Simulation summary

With r²SCAN, we obtain for a (110)-oriented GaCr$_3$ surface (No. 223) (a half layer of Ga termination above 2 Cr) a vacuum work function of 4.3 eV.

With r²SCAN, we obtain for a (011)-oriented CoErC$_2$ surface (No. 38) (a half layer of Er termination above C) a vacuum work function of 2.6 eV.

With r²SCAN, we obtain for a (0001)-oriented In$_3$AuYb$_3$Ge$_2$ surface (No. 189) (Yb$_3$Au termination above In$_3$Ge$_2$) a vacuum work function of 3.4 eV.

With r²SCAN, we obtain for the (110) surface of Ba4InIr3O12 (C2/m) (ending in In over Ba) a vacuum work function of 3.9 eV.

Calculations on a (10$\bar{1}$0)-oriented Al$_3$Hf$_3$C$_5$ surface (No. 194) (Al$_2$C (out of Hf$_2$Al$_2$C$_3$) termination above AlC$_2$ (out of Hf$_2$Al$_2$C$_4$), 2 Hf (out of Hf$_2$Al$_2$C$_3$), Al$_2$C$_3$ (out of Hf$_2$Al$_2$C$_3$), Hf$_2$AlC$_2$ (out of Hf$_2$Al$_2$C$_4$), Hf$_2$C$_2$ (out of Hf$_2$Al$_2$C$_3$) and Hf$_2$Al$_2$C$_3$) with r²SCAN yield a vacuum work function of 3.1 eV.

Calculations on a (0001)-oriented InNbTaC surface (No. 187) (Ta termination above C) with r²SCAN yield a vacuum work function of 5.0 eV.

Calculations on a (010)-oriented Au$_2$IrMg$_8$ surface (No. 12) (Au2IrMg8 termination above Au2IrMg8) with r²SCAN yield a vacuum work function of 3.8 eV.

With r²SCAN, we obtain for a (101)-oriented beta-nickel diarsenide surface (As termination above Ni) a vacuum work function of 5.1 eV.

Experimentally, Zr (α, P63/mmc) has a work function of 4.05 eV. Calculations on a (10$\bar{1}$0)-oriented omega-zirconium surface (No. 191) (a half layer of Zr termination above Zr) with r²SCAN yield a vacuum work function of 3.8 eV.

Calculations on a (20$\bar{1}$)-oriented Zr$_4$Sc$_5$N$_{10}$ surface (No. 12) (N termination above Sc$_3$Zr$_2$N$_3$) with r²SCAN yield a vacuum work function of 2.7 eV.

With r²SCAN, we obtain for a (001)-oriented ThP$_2$ surface (No. 62) (ThP termination above P) a vacuum work function of 4.1 eV.

Calculations on the (10-10) surface of RhCu2 (P-3m1) (ending in Cu over Rh) with r²SCAN yield a vacuum work function of 4.7 eV.

With r²SCAN+rVV10, we obtain for a (100)-oriented PdBa$_2$As$_2$ surface (No. 12) (Ba termination above As) a vacuum work function of 2.5 eV.

Calculations on a (10$\bar{1}$0)-oriented Cu$_4$Zr$_3$Si$_2$ surface (No. 189) (Cu termination above Si) with r²SCAN yield a vacuum work function of 4.3 eV.

With r²SCAN, we obtain for a (110)-oriented TaSi surface (No. 71) (Si termination above 2 Ta) a vacuum work function of 4.9 eV.

With r²SCAN, we obtain for a (0001)-oriented FeZr$_6$Sb$_2$ surface (No. 189) (Zr$_3$Sb$_2$ termination above Zr$_3$Fe) a vacuum work function of 4.0 eV.

Calculations on a (010)-oriented Sc$_8$As$_4$Se$_3$ surface (No. 12) (Sc$_4$As$_2$Se termination above Sc$_4$As$_2$Se$_2$) with r²SCAN yield a vacuum work function of 3.2 eV.

Calculations on a (010)-oriented Ga$_2$Co$_3$Mn$_3$ surface (No. 47) (Mn$_3$Co termination above Co$_2$Ga$_2$) with r²SCAN yield a vacuum work function of 4.1 eV.

With r²SCAN, we obtain for a (10$\bar{1}$1)-oriented Al$_5$InSr$_3$Ba$_2$ surface (No. 187) (Al termination above Sr) a vacuum work function of 2.7 eV.

With r²SCAN, we obtain for the (001) surface of Zr2Cr3Mn (C2/m) (ending in 3 Cr over Zr) a vacuum work function of 4.4 eV.

With r²SCAN, we obtain for a (001)-oriented In$_4$CuPt surface (No. 123) (2 In termination above Pt) a vacuum work function of 3.6 eV.

Calculations on a (101)-oriented Pd$_4$La$_2$P$_3$ surface (No. 119) (Pd termination above P, Pd, P, Pd and P) with r²SCAN yield a vacuum work function of 4.7 eV.

Calculations on the (111) surface of ScAu (Pm-3m) (ending in half a plane of Au over Sc) with r²SCAN yield a vacuum work function of 3.2 eV.

With r²SCAN, we obtain for a (110)-oriented GaCr$_3$C surface (No. 221) (a half layer of Cr termination above CrGaC) a vacuum work function of 3.5 eV.